r2SCAN+rVV10 predicts that one In atom on suspended graphene bearing a triple-vacancy defect (remark: not checked against measurements; a trap on the path costs more to leave; leaving the opening costs more) has a barrier to pass through the sheet from where it lands of 0.51 eV.
transition-state theory with Eckart tunneling on PW6B95-D3(BJ)//ωB97X-D3(BJ) predicts that the gas-phase abstraction Cu(iPr-amd) + Cl → Cu(CH3CH(CH3)NC(CH3)NC(CH3)CH3) + HCl (iPr-amd: N,N'-diisopropylacetamidinate) (remark: not checked against measurements; in ωB97M-V at 300 °C it's limited by collisions, so only an upper bound; overstated, as the saddle lies below the reactants; the pair may be trapped as a complex) has a log10 of the rate constant in cm³ molecule⁻¹ s⁻¹ (100 °C, high-pressure limit) of -9.4, a log10 of the rate constant in cm³ molecule⁻¹ s⁻¹ (200 °C, high-pressure limit) of -9.3, a log10 of the rate constant in cm³ molecule⁻¹ s⁻¹ (300 °C, high-pressure limit) of -9.3 and a log10 of the rate constant in cm³ molecule⁻¹ s⁻¹ (400 °C, high-pressure limit) of -9.3.
PBEsol + a Boltzmann size-effect model gives hexagonal close-packed titanium ((0001) single crystal, transport along [11-20], fully diffuse surface scattering (p = 0)) (remark: not checked against measurements; the lattice has imaginary phonons at 295 K in one or more functionals) a square-wire resistivity at 295 K (5 nm wide) of 71.8 μΩ cm, a square-wire resistivity at 295 K (10 nm wide) of 59.8 μΩ cm and a square-wire resistivity at 295 K (20 nm wide) of 54.1 μΩ cm.
PBE0-D3(BJ)/SMD//B3LYP-D4 predicts that the B-O bond-breaking reaction of water with the borosilicate glass model B(OH)2-OSi(OH)3 in aqueous solution (aided by HF) (3 additional explicit water molecules, 1 M etchant, associative mechanism) (remark: this method missed its lab check) has a Gibbs energy of the reactant complex relative to the separated reactants (25 °C) of 13.5 kJ/mol, a Gibbs energy of the first transition state relative to the separated reactants (B-O forms, 25 °C) of 52.6 kJ/mol, a Gibbs energy of the intermediate relative to the separated reactants (adduct, 25 °C) of 40.5 kJ/mol, a Gibbs energy of the second transition state relative to the separated reactants (B-O breaks and 3 H transfers, 25 °C) of 51.7 kJ/mol and a Gibbs energy of the product complex relative to the separated reactants (25 °C) of 17.4 kJ/mol.
PBE0-D3(BJ)//ωB97X-D3(BJ) gives the TaO2 + Br channel of gas-phase TaO2Br dissociation (remark: not checked against measurements) a bond dissociation energy at 0 K of 3.89 eV.
r2SCAN + T-matrix and Boltzmann transport gives the point defect C_Ga in β-gallia (space group No. 12) (tetrahedral Ga site, +1 charge state, off-center C, free-carrier scattering neglected, defect concentration 1 × 10²⁰ cm⁻³, directionally averaged) (remark: this method missed its lab check on dopants that give free carriers; the defect's scattering is probably a little low) a lattice thermal conductivity at 300 K (free paths limited by boundaries to 20 nm) of 5.15 W/(m K), a lattice thermal conductivity at 300 K (free paths limited by boundaries to 100 nm) of 8.09 W/(m K) and a lattice thermal conductivity at 300 K (free paths limited by boundaries to 1000 nm) of 12.3 W/(m K).
RPBE at r2SCAN's lattice gives Mg_Si–H_i in 4H-carborundum (4H polytype, charge 0, C1 but nearly Cs symmetry, local vibrational mode: the highest of 3, mainly a stretch of C-H) (remark: rough, as the stretch pulls hard on its neighbours) a harmonic wavenumber (96-site cell, one k-point) of 2967 cm-1.
r2SCAN with HSE06 band edges predicts that the point defect Cr_Ga in zinc-blende gallium monophosphide (space group No. 216) (under the most favourable growth conditions for the dopant, Δμ_Cr = -0.21 eV and Δμ_Ga = -0.2 eV relative to the elemental phases) (remark: not checked against measurements) has a formation energy with Fermi level at valence band top (charge +1) of 0.94 eV, a formation energy with Fermi level at valence band top (charge 0) of 1.41 eV, a formation energy with Fermi level at valence band top (charge -1) of 2.62 eV, a formation energy with Fermi level at valence band top (charge -2) of 4.60 eV and a formation energy with Fermi level in mid gap of 1.41 eV.
a collision-limit estimate on r2SCAN-D4//PBE0-D3(BJ) gives the gas-phase reaction [AgCl]2 → 2 AgCl (remark: not checked against measurements) a log10 of an upper bound on the high-pressure rate constant in s⁻¹ (200 °C) of -3.8, a log10 of an upper bound on the high-pressure rate constant in s⁻¹ (300 °C) of -0.2 and a log10 of an upper bound on the high-pressure rate constant in s⁻¹ (400 °C) of 2.3.
detailed balance with unit sticking on r2SCAN+rVV10//rev-vdW-DF2 gives the C6H6 adsorbate on Rh(211) (remark: the same calculation in rev-vdW-DF2 missed its lab check on binding energies; the slab's lower magnetic state isn't used) a log10 of the desorption rate constant in s⁻¹ (200 °C) of -13.8, a log10 of the desorption rate constant in s⁻¹ (300 °C) of -8.4 and a log10 of the desorption rate constant in s⁻¹ (400 °C) of -4.7.
PBEsol ΔSCF on HSE06 geometries gives an O atom (bonded to 2 Si at 1.58 to 1.82 Å with an angle of 89°; 2.4 Å from the defect's centre; 2.3 Å into the amorphous SiO2 from the interface) at interstitial O (charge -2; 4.1 Å into the amorphous SiO2 from the interface) in a stack of orthorhombic HfO2(100) on amorphous SiO2 (remark: atoms' shifts narrowly missed their lab check; one small model of the interface; atoms move off their sites) a final-state (screening) part of the O 1s shift (relative to the same atom without the defect) of -0.54 eV.
PBE0-D3(BJ)//ωB97X-D3(BJ) predicts that dissociative ionization of gaseous BH2(AsH3) to BH2⁺ + AsH3 + 2e⁻ by electron impact (remark: not checked against measurements; the neutral has a lower form) has a thermochemical threshold energy at 0 K of 9.67 eV.
LAK on r2SCAN geometries predicts that an O atom (bonded to 3 In and 1 Zn; 2.60 Å from the defect) at interstitial H (charge -1; as H on metal; nearest metals In at 1.8 Å, In at 2.0 Å, Ga at 2.1 Å, In at 2.6 Å and In at 3.5 Å) in amorphous 4:2:3 indium-gallium-zinc oxide (remark: such values missed their lab check; a learned potential made the glass; usually not the lowest form at this charge) has a quadrupole coupling C_Q of ¹⁷O of 2.50 MHz.
ωB97M-V/C-PCM//B3LYP-D4 gives the aqueous cleavage of the Si-O bond of Si(OSi(OH)3)2F-OSi(OH)3 (a cluster model of SiO2) by OH⁻ (3 additional explicit water molecules, 1 M etchant, associative mechanism) (remark: this method missed its lab check) a Gibbs energy of the reactant complex relative to the separated reactants (25 °C) of -57.8 kJ/mol, a Gibbs energy of the first transition state relative to the separated reactants (Si-O forms and H transfer, 25 °C) of 1.4 kJ/mol, a Gibbs energy of the intermediate relative to the separated reactants (adduct, 25 °C) of -47.9 kJ/mol, a Gibbs energy of the second transition state relative to the separated reactants (Si-O breaks, 25 °C) of -16.6 kJ/mol and a Gibbs energy of the product complex relative to the separated reactants (25 °C) of -48.1 kJ/mol.
r2SCAN+rVV10 predicts that antipolar orthorhombic (Pbca) Hf0.5Zr0.5O2 with Ti on 6.25% of the cation sites (clamped to the polar phase's (111) plane at -3% biaxial strain, in its own lowest orientation, one quasi-random Hf15Zr15Ti2O64 cell) has a mean Bader charge of Ti of 2.36 e, a mean Bader charge of Hf of 2.72 e, a mean Bader charge of Zr of 2.68 e and a mean Bader charge of O of -1.34 e.
HSE06 on r2SCAN geometries gives an O atom (bonded to 2 In, 1 Ga and 1 Zn at 1.88 to 2.42 Å) in amorphous 2:1:1 indium-gallium-zinc oxide (sample 6, generated by quenching, no defect introduced) (remark: such values missed their lab check; a learned potential made the glass) a quadrupole coupling C_Q of ¹⁷O of -1.56 MHz.
r2SCAN ΔSCF gives F_O–Va_O in wurtzite zinc monoxide (charge +1, atom: O with 4 Zn at 1.93 to 2.00 Å, 3.1 Å from the defect) (remark: such values missed their lab check) a core-level O 1s binding-energy shift (relative to the perfect crystal) of 0.44 eV, an initial-state part of the O 1s shift (relative to the perfect crystal) of 0.54 eV and a final-state (screening) part of the O 1s shift (relative to the perfect crystal) of -0.10 eV.
HSE06 on r2SCAN geometries predicts that glide on (111) with slip vector 1/2[1-10] in zinc(II) sulfide (ZnS) (space group No. 216) (shuffle set, εxx = εyy = −2% with x and y in the slip plane) (remark: not checked against measurements) has a unstable stacking fault energy (relaxed only along the normal) of 914 mJ/m².
ωB97M-V/C-PCM//B3LYP-D4 predicts that Si–H bond oxidation in Si(OH)2F-H by aqueous H2O2 (explicit solvation by 3 extra waters, 1 molar etchant, oxidation in more than one elementary step) (remark: this method missed its lab check) has a Gibbs energy barrier at 25 °C (largest rise from the reactants or any minimum reached first) of 105.9 kJ/mol and a log10 of the Eyring rate per bond in s⁻¹ (25 °C, 1 mol/L of etchant) of -5.8.
LAK on r2SCAN geometries gives GaAs (F-43m) with Ge on 6.25% of the As sites (1.4×10²¹ cm⁻³) (periodic array of neutral dopants, at the undoped r2SCAN lattice, no spin-orbit coupling) (remark: the same calculation in HSE06 missed its lab check) a rise of the absorption edge (undoped host with as many holes in rigid bands) of 0.627 eV, an optical effective mass (undoped host with as many holes in rigid bands) of 0.453 m_e and a unscreened plasma energy (undoped host with as many holes in rigid bands) of 2.05 eV.
rev-vdW-DF2 predicts that the CH3C(O)CO adsorbate on Cu(111) has a net Bader charge on the adsorbate of -0.71 e, a work function change on adsorption (one adsorbate per 0.9 nm²) of -0.50 eV and a highest harmonic wavenumber of the adsorbate of 3067 cm-1.
GGA-PBEsol predicts that perovskite SrTiO3 with 3 Ba for Sr in 4 formula units (lowest arrangement found, (001) film clamped to the lattice of LaNiO3, space group P4mm, pseudocubic axes a ≤ b) (remark: the same calculation in r2SCAN+rVV10 missed its lab check; for one orientation of the dopants; the cell is polar, so this may be a frozen ferroelectric's response; r2SCAN+rVV10 missed a lab check of how strain shifts anatase's soft mode; omits the quantum motion that keeps real SrTiO3 non-polar) has a soft-mode frequency along a of 179 cm-1, a soft-mode frequency along b of 179 cm-1, a soft-mode frequency along c of 160 cm-1, a soft-mode share of the ionic permittivity along a of 0.10, a soft-mode share of the ionic permittivity along b of 0.10 and a soft-mode share of the ionic permittivity along c of 0.58.
RPBE//rev-vdW-DF2 predicts that the reaction Co(acac)2* → Co(CH3C(O)CHC(CH2)O)(acac)* + H* on Co(0001) (acac: acetylacetonate) (remark: it probably has a faster way to split; the reactant is unbound in this method, so this means little) has an activation barrier from the adsorbed reactant of 0.60 eV.
PBE0-D3(BJ) on r2SCAN+rVV10 geometries gives one NH3 molecule in amorphous SiO2 of low density (at one cell's bottleneck, centred 2.79 Å from the nearest atom of the undisturbed glass, closest contact H to O 2.28 Å) (remark: not checked against measurements; the glass is a bond-switching model; what the saddle joins is unconfirmed; the top is approximate, as no saddle converged) a barrier to permeation (highest point of the easiest path through the glass, relative to the free gas) of -0.20 eV and a barrier to diffusion (highest point of the easiest path through the glass, relative to the lowest site) of 0.78 eV.